La2Ni3AuGa4 (P-4m2) / r2SCAN / interband ε2 (3 eV) 10 / interband ε2 (5 eV) 6.9
Ca2MgAg3Al4 (P-4m2) / r2SCAN / interband ε2 (3 eV) 8.6 / interband ε2 (5 eV) 3.6
CrRu3Si2 (P4/mmm) / r2SCAN / interband ε2 (0.5 eV) 36 / interband ε2 (0.75 eV) 19 / interband ε2 (1 eV) 17 / interband ε2 (1.25 eV) 18 / interband ε2 (1.5 eV) 19 / interband ε2 (2 eV) 27
La2Ni3Ir (R-3m) / r2SCAN / interband ε2 (0.5 eV) 39 / interband ε2 (0.75 eV) 35 / interband ε2 (1 eV) 52 / interband ε2 (1.25 eV) 48 / interband ε2 (1.5 eV) 39 / interband ε2 (2 eV) 18